Simulation summary

[the RPA on the spins' coupling (on r²SCAN+U's orbitals)] CoC5H5O4NS·3H2O [P21, #4] (remark: too small to rank the orders): RPA energy gain of ferromagnetic over antiparallel alignment = 0.0 meV per magnetic atom